DFT results

- Pd6Zn5In [Cmmm, orthorhombic]: r2SCAN meta-GGA V/N 14.5 Å³ per atom